First-principles data

1. adsorbate-free Co(0001), Co atom (bonded to 2 C, and to 4 Co of the surface) of intact adsorbed CoCp2, coverage 1.19 per nm²: RPBE ΔSCF on r²SCAN+rVV10 geometries (remark: its lab check passed, but had no case like this; partly dissociated, with a bond stretched by over 18%; at best metastable, as a reacted form is lower; about the mean of a spin-split line; less sure for a transition metal in a compound) core-level Co 2p3/2 binding-energy shift (relative to the substrate's own line) -0.63 eV